Simulation summary

In experiments on LiYF4 (I41/a), the density is 3.995 g/cm³ (single crystal). LiYF4 [I41/amd] was studied in r2SCAN, where its mass density equals 3.62 g/cm^3, its ΔE vs. competing phases equals 24 meV per atom and its cohesive energy equals 5.57 eV per atom.
the cobalt iridium silicide CoIrSi4 [I41/amd] was studied in PBEsol, where its mass density equals 7.30 g/cm^3, its ΔE vs. competing phases equals 39 meV per atom and its electronic DOS g(EF) equals 0.34 per eV per atom.
Within r2SCAN, Rb3PO4 [Pnma] is found to have a mass density of 3.83 g/cm^3, a ΔE vs. competing phases of -200 meV per atom and a cohesive energy of 4.48 eV per atom.
the indium zirconium selenide InZr3Se4 [Pm-3m] was studied in PBEsol, where its mass density equals 6.94 g/cm^3, its ΔE vs. competing phases equals 416 meV per atom and its electronic DOS g(EF) equals 0.74 per eV per atom.
the Hf-Ta-Bi compound HfTa2Bi [Cmcm] was studied in r2SCAN, where its mass density equals 14.99 g/cm^3, its ΔE vs. competing phases equals 103 meV per atom, its cohesive energy equals 6.15 eV per atom and its electronic DOS g(EF) equals 0.60 per eV per atom.
Experiment gives As (Cmce) a density of 5.577 g/cm³ (arsenolamprite, calculated from X-ray cell). Within r2SCAN+D4, arsenolamprite (As) is found to have a mass density of 5.25 g/cm^3 and a ΔE vs. competing phases of -4 meV per atom.
the niobium aluminum antimonide Nb5AlSb2 [I4/mcm] was studied in r2SCAN+rVV10, where its mass density equals 8.37 g/cm^3, its ΔE vs. competing phases equals 10 meV per atom, its cohesive energy equals 5.79 eV per atom and its electronic DOS g(EF) equals 0.44 per eV per atom.
Within r2SCAN, Cs3VO4 [Pnma] is found to have a mass density of 4.60 g/cm^3, a ΔE vs. competing phases of -139 meV per atom and a cohesive energy of 4.62 eV per atom.
ordered In0.5Al0.5P [I-42d] was studied in r2SCAN+rVV10, where its mass density equals 3.72 g/cm^3, its ΔE vs. competing phases equals -2 meV per atom and its cohesive energy equals 3.91 eV per atom.
Within r2SCAN+rVV10, the cesium palladium selenide Cs2PdSe16 [P-4b2] is found to have a mass density of 4.83 g/cm^3, a ΔE vs. competing phases of -14 meV per atom and a cohesive energy of 2.94 eV per atom.
the tantalum molybdenum selenide Ta4MoSe10 [P-3m1] was studied in r2SCAN+rVV10, where its mass density equals 8.13 g/cm^3, its ΔE vs. competing phases equals 58 meV per atom, its cohesive energy equals 5.23 eV per atom and its electronic DOS g(EF) equals 0.46 per eV per atom.
Within r2SCAN+rVV10, the Mn-Rh-Bi compound MnRhBi3 [Cmmm] is found to have a mass density of 10.39 g/cm^3, a ΔE vs. competing phases of 23 meV per atom, a cohesive energy of 3.53 eV per atom and an electronic DOS g(EF) of 0.38 per eV per atom.
InAlSe3S2 [Cc] was studied in r2SCAN, where its mass density equals 3.96 g/cm^3, its ΔE vs. competing phases equals 81 meV per atom and its cohesive energy equals 3.40 eV per atom.
Within r2SCAN+rVV10, the titanium cobalt silicide TiCoSi [P-62m] is found to have a mass density of 5.85 g/cm^3, a cohesive energy of 5.66 eV per atom and an electronic DOS g(EF) of 0.391 per eV per atom.
Within r2SCAN, the dysprosium manganese carbide Dy11Mn12C18 [I-43m] is found to have a mass density of 8.33 g/cm^3, a ΔE vs. competing phases of -23 meV per atom and an electronic DOS g(EF) of 0.21 per eV per atom.
the indium gallium selenide InGa7Se11 [P1] was studied in r2SCAN+rVV10, where its mass density equals 5.04 g/cm^3, its ΔE vs. competing phases equals 24 meV per atom and its cohesive energy equals 3.47 eV per atom.